formula	symmetry	functional	unsigned quadrupole coupling constant (QCC) of N [MHz]	maximum nitrogen nuclear quadrupole resonance (NQR) frequency [MHz]
GaSi3C3N	Pm, #6	r²SCAN	0.476	0.472